Sc10Ti13N27 (#8) / r2SCAN / shear modulus μ 146 GPa / Young's modulus 350 GPa
Ba3Sr2(BO3)3Cl (#20), no spin / r2SCAN / average volume per atom 16.2 Å³/atom
Pd3Se4 (110) (#227) / r2SCAN / specific surface energy 0.62 J/m²
Ba3Zn3N4 (#47) / r2SCAN / largest local moment 0.28 Bohr magnetons / Js 0.01 T / spin polarization ratio at the Fermi energy (absolute value) 7 %